Computed values

Crystal; System; Functional; Remark; Initial state (IS) energy with the noninteracting neutral passivated defect and HCl gas molecule as the reference [eV]; TS energy vs. isolated neutral passivated site + HCl(g) [eV]; Final-state energy relative to the isolated neutral passivated site and gas-phase HCl [eV]; Reaction energy from isolated reactants to isolated products [eV]
SiO2 on Si(001) (model 3); Si dangling bond (backed by three Si, a centre of the Pb family) near the interface, 0.9 Å into the Si from interface 1, total charge 0, reaction: Si-H + HCl → Si-Cl + H2; HISS; "one path at one site in one model; not checked against measurements"; 0.68; 1.77; -0.06; -0.40